{"compound": "Ag3Ce2LiS6", "space_group": "C2/m", "method": "DFT (r2SCAN)", "average volume per atom [Å³/atom]": 21}
{"compound": "ZnCdCs2Sb2", "space_group": "Ibam", "method": "r2SCAN+rVV10", "average volume per atom [Å³/atom]": 34}
{"compound": "IrTiCrO6", "space_group": "P42nm", "method": "r2SCAN+U", "nearest-neighbour bond length d(Cr–O) [Å]": 1.94, "nearest-neighbour bond length d(Ir–O) [Å]": 1.94, "nearest-neighbour bond length d(Ti–O) [Å]": 1.94}
{"compound": "PdNi6Cr2", "space_group": "C2/m", "method": "DFT (r2SCAN)", "magnitude of CQ(Pd) [MHz]": 101, "highest-frequency Pd NQR line [MHz]": 30.0}